Calculated properties

Crystal; Space group; System; Method; Debye temperature from elastic wave velocities [K]
CuIr; P4/mmm; superlattice with 1/1 periodicity; DFT-PBE; 301.1
In4Ga2Sb3As3; P-4m2; superlattice with 1/1 periodicity; PET-OMat-S (machine-learned potential); 219.3
CuGaSeS; P-4; 2 + 2 superlattice; DFT-PBE; 309.6
ordered Al0.5Ga0.5P; P-4m2; superlattice with 1/1 periodicity; MACE-MPA-0+D3(BJ) (machine-learned potential); 439.7